DFT results

compound & symmetry & system & functional & electronic density of states near the Fermi level (within about 0.2 eV) [states/eV per atom] \\
\hline
V3In & Pm-3n & under an applied pressure of 6 GPa & SG4 & 1.898 \\